First-principles data

amorphous HfO2 surface with an OH density of 6.7 nm⁻², reaction O-H* + Hf(NMe2)4 → O-Hf(NMe2)3* + HNMe2 (Hf(NMe2)4 = tetrakis(dimethylamido)hafnium) at a full inhibitor layer of butyltrihydroxysilane (bound by Si(nBu)(OH)3 + OH* → SiC4H11O3* + H2O; 4.2 per nm²), less one molecule per cell,, 1.19 nm² cell by r2SCAN+rVV10 (remark: one patch of a glass that a learned potential made; the inhibitors move aside, over an unknown barrier; the reference layer relaxed to a lower form) -> Bader charge of the reacting O atom at the transition state -1.33 e, Bader charge of the reacting H atom at the transition state 0.54 e, Bader charge of the reacting Hf atom at the transition state 2.45 e, Bader charge of the reacting N atom at the transition state -1.26 e
amorphous SiO2 surface with an OH density of 4.1 nm⁻², reaction O-[C3H9Si]* + GaMe3 → O-GaMe2* + [C3H9Si]Me (GaMe3 = trimethylgallium) at a full inhibitor layer of (dimethylamino)trimethylsilane (bound by SiMe3(NMe2) + H* → SiC3H9* + C2H7N; 2.8 per nm²), less one molecule per cell,, 1.45 nm² cell by r2SCAN+rVV10 (remark: one patch of a glass that a learned potential made; the slab has a lower form) -> Bader charge of the reacting O atom at the transition state -1.59 e, Bader charge of the reacting Si atom at the transition state 2.82 e, Bader charge of the reacting Ga atom at the transition state 1.44 e, Bader charge of the reacting C atom at the transition state -0.55 e